When a Ga atom (bonded to 5 O; to 4 O without the defect; 3.21 Å from the defect) at an O vacancy holding one H (charge -1; as H on metal; the missing O was bonded to 1 In, 1 Ga and 1 Zn; nearest metals In at 1.5 Å, Ga at 1.6 Å, Ga at 2.6 Å, Ga at 3.5 Å and Ga at 3.6 Å) in InGaZnO4 with an amorphous structure is calculated with LAK on r2SCAN geometries (remark: such values missed their lab check; a learned potential made the glass; the structure isn't a minimum in HSE06; metals trap two of the electrons, and in HSE06 such forms are almost never as stable as charge +1), the quadrupole coupling C_Q of ⁷¹Ga is 12.7 MHz.